{"compound": "tetragonal Nb3P", "space_group": "I-4", "method": "r²SCAN", "D_calc [g cm⁻³]": 7.80, "energy relative to competing phases [meV per atom]": 28, "cohesive energy of the solid [eV per atom]": 6.37, "DOS at the Fermi level [per eV per atom]": 0.65, "lab value": "Nb3P (P42/n): density 7.875 g/cm³ (X-ray)"}
{"compound": "tetragonal CaSO4", "space_group": "I41/amd", "system": "temperature: 300", "method": "Boltzmann equation in r²SCAN", "isotropic average of the lattice thermal conductivity tensor at room temperature (Boltzmann transport, r2SCAN meta-GGA) [W/(m·K)]": 7.10, "lattice thermal conductivity along the least conductive direction at room temperature (r2SCAN) [W/(m·K)]": 5.70, "lattice thermal conductivity anisotropy ratio κ_max/κ_min at room temperature (BTE, r2SCAN)": 1.76, "mean relative phonon linewidth at room temperature (BTE, r2SCAN) [%]": 1.87, "relative coherence contribution to the lattice thermal conductivity at room temperature (BTE, r2SCAN) [%]": 4.96, "lab value": "CaSO4 (anhydrite, Cmcm): thermal conductivity 4.77 W/(m K) (298 K)"}
{"compound": "Mn3Ge", "space_group": "Cmcm", "method": "r²SCAN", "V/N [A^3/atom]": 15.0}
{"compound": "AgMnVO5", "space_group": "Pbam", "method": "r²SCAN+U", "computed direct band gap [eV]": 0.65, "computed electronic band gap Eg with SOC included [eV]": 0.59}
{"compound": "trigonal MnCo2NiAg4O8", "space_group": "P312", "method": "r²SCAN+U", "computed VBM–CBM gap [eV]": 1.08}
{"compound": "DyTiNbO6", "space_group": "P21/c", "method": "r²SCAN", "V/N [A^3/atom]": 11.7}
{"compound": "orthorhombic InSr3As3", "space_group": "Pnma", "method": "r²SCAN+rVV10", "minimum eigenvalue of the hole effective-mass tensor [m₀]": 0.26, "maximum eigenvalue of the hole effective-mass tensor [m₀]": 1.26, "density of states effective mass of holes mdh [m₀]": 0.67, "splitting between the top two valence bands at the VBM [eV]": 0.06, "smallest energy separation to the next band among states near the valence band maximum [eV]": 0.01, "magnitude of the exchange splitting of the valence band edge [eV]": 0.00}
{"compound": "trigonal CuGe3Si", "space_group": "P-3m1", "method": "r²SCAN", "V/N [A^3/atom]": 19.7}
{"compound": "GaAs", "space_group": "P42/mnm", "method": "r²SCAN+rVV10", "magnetization M [μ_B/atom]": 0.00}
{"compound": "ZnBe2Se3", "space_group": "P3m1", "method": "DD-r²SCANH with spin-orbit coupling", "computed VBM–CBM gap [eV]": 3.59}
{"compound": "tetragonal Mn2GeO6", "space_group": "P42/mnm", "method": "HSE06", "formation enthalpy [eV per atom]": -1.65}
{"compound": "monoclinic Ag3LiSi2O6", "space_group": "Pc", "method": "r²SCAN+rVV10", "computed VBM–CBM gap [eV]": 1.13}
{"compound": "NaAlCr4O8", "space_group": "F-43m", "system": "temperature: 300", "method": "Boltzmann equation in r²SCAN+U", "remark": "without scattering by spins", "Tr(κph)/3 at room temperature from the phonon Boltzmann equation at the r2SCAN+U level [W/(m·K)]": 24.75, "lattice thermal conductivity along the least conductive direction at room temperature (r2SCAN+U) [W/(m·K)]": 24.7, "lattice thermal conductivity anisotropy κ_max/κ_min at room temperature (r2SCAN+U, BTE)": 1.00}
{"compound": "tetragonal SnCa4Te5", "space_group": "I4/mmm", "method": "r²SCAN+rVV10", "formation enthalpy [eV per atom]": -1.59}
{"compound": "orthorhombic Ni4ZnO6", "space_group": "Cmcm", "method": "r²SCAN", "V/N [A^3/atom]": 9.1}
{"compound": "orthorhombic CoTa4Ge", "space_group": "Cmme", "method": "r²SCAN", "modulus of rigidity (G) [GPa]": 120, "modulus of elasticity [GPa]": 304}
{"compound": "Li2ThP2", "space_group": "P-3m1", "method": "HSE06", "computed VBM–CBM gap [eV]": 1.70}
{"compound": "rhombohedral TaNS", "space_group": "R-3m", "method": "HSE06", "V/N [A^3/atom]": 17.2}
{"compound": "monoclinic Pb3Na2Cl8", "space_group": "C2/m", "method": "r²SCAN+rVV10", "magnetization M [μ_B/atom]": 0.00}
{"compound": "MgZnB24C4", "space_group": "Imm2", "system": "(011) surface", "method": "r²SCAN", "remark": "may be polar", "surface energy γ [J/m^2]": 2.95}
{"compound": "perovskite MnCaO3", "space_group": "Pnma", "method": "r²SCAN+U", "magnetization M [μ_B/atom]": 0.00}
{"compound": "tetragonal CdCuNb8", "space_group": "P4mm", "method": "r²SCAN", "formation enthalpy [eV per atom]": 0.05}
{"compound": "rhombohedral Mg2Ba4B3C9O15N9", "space_group": "R3", "method": "HSE06", "V/N [A^3/atom]": 11.6}
{"compound": "orthorhombic NO2F", "space_group": "Fmm2", "method": "r²SCAN+rVV10", "magnetization M [μ_B/atom]": 0.00}
{"compound": "rhombohedral ZnSrSbF", "space_group": "R-3m", "method": "r²SCAN", "formation enthalpy [eV per atom]": -1.91}
{"compound": "HBO2", "space_group": "P1", "method": "r²SCAN", "maximum electromechanical coupling coefficient k_t² [%]": 20.0, "piezoelectric charge coefficient d33 along the direction of its maximum [pC/N]": 11.3, "piezoelectric coefficient e33 along the direction of its maximum [C m⁻²]": 1.75, "largest transverse piezoelectric stress coefficient e31,f of a film clamped in plane [C m⁻²]": 1.32, "maximum piezoelectric voltage constant g33 [mV m/N]": 152.1, "max. harvester FoM e31,f²/ε [GPa]": 30.5}
{"compound": "tetragonal AlBN2", "space_group": "P-4m2", "system": "temperature: 300, grain: 20, mass of: B, mass: 27.0", "method": "Boltzmann equation in r²SCAN, with B's mass set to 27", "off-diagonal share of the phonon thermal conductivity at room temperature from r2SCAN Boltzmann transport with one atomic species assigned a different mass [%]": 0.28, "4-phonon to total scattering rate ratio τ_4ph⁻¹/τ_tot⁻¹ for heat-carrying modes with one element's mass rescaled (phonon BTE, r2SCAN, 300 K) [%]": 3.1, "phonon MFP at 50% κL accumulation at room temperature from the r2SCAN BTE with the atomic mass of one element modified [nm]": 62.1, "r2SCAN phonon thermal conductivity in the a direction at room temperature from Boltzmann transport theory with one element's mass artificially altered [W/(m·K)]": 69.55, "b-direction κph at room temperature from the Peierls–Boltzmann equation at the r²SCAN level, with one element assigned a different atomic mass [W/(m·K)]": 69.55, "phonon thermal conductivity in the c direction at room temperature from the BTE with r2SCAN force constants and one element assigned a different mass [W/(m·K)]": 47.73}
{"compound": "orthorhombic Mg2BaSi2O7", "space_group": "Cmcm", "method": "r²SCAN", "degree of cancellation of the positive thermal expansivity contribution by negative-γ phonon modes at room temperature (r2SCAN meta-GGA) [%]": 108, "minimum principal CTE α_min at room temperature (r2SCAN) [10⁻⁶/K]": -30.4, "maximum directional CTE α_max (r2SCAN, 300 K) [10⁻⁶/K]": 23.2, "axial CTE anisotropy Δα (max − min) at room temperature, r2SCAN [10⁻⁶/K]": 53.5, "thermal expansion coefficient along the axis of lowest expansion at room temperature calculated with r2SCAN [10⁻⁶/K]": -30.4}
{"compound": "tetragonal CoZn3S4", "space_group": "I-42m", "method": "HSE06", "computed direct band gap [eV]": 3.36}
{"compound": "γ-LaB3O6", "method": "MPB, on r²SCAN with the gap of HSE06", "min. wavelength for anomalous dispersion (negative β2) in a waveguide [nm]": 485}
{"compound": "trigonal Pb4Mg", "space_group": "P-3m1", "method": "r²SCAN+rVV10", "V/N [A^3/atom]": 28.6}
{"compound": "cubic SF7B", "space_group": "P23", "method": "r²SCAN+rVV10", "magnetization M [μ_B/atom]": 0.00}